Task: estimate the DFT (PBEsol) result for Rb₃WO₄F [I4/mcm].
Answer: net magnetic moment μ 0.0 μ_B/atom

Task: estimate the r2SCAN meta-GGA result for NaLuF₄ (sodium lutetium fluoride) [P4/mmm].
Answer: net magnetic moment μ 0.0 μ_B/atom

Q: What does r²SCAN+rVV10 give for K₂H₇F₉ [P1]?
A: The net magnetic moment μ is 0.0 μ_B/atom.

Q: What does r2SCAN meta-GGA give for Cu₂ZrGeS₄ [P2/m]?
A: The net magnetic moment μ is 0.0 μ_B/atom.

Task: estimate the r2SCAN meta-GGA result for L21 Fe₂VSi.
Answer: net magnetic moment μ 0.0 μ_B/atom

Q: What does DFT (PBE) give for intermetallic ThRh [Cmcm]?
A: The net magnetic moment μ is 0.0 μ_B/atom.

Task: estimate the DFT (PBE) result for CeThN₂ (cerium thorium nitride) [R3̄m].
Answer: net magnetic moment μ 0.0 μ_B/atom

Task: estimate the DFT (PBE) result for intermetallic CaAuAl [Pnma].
Answer: net magnetic moment μ 0.0 μ_B/atom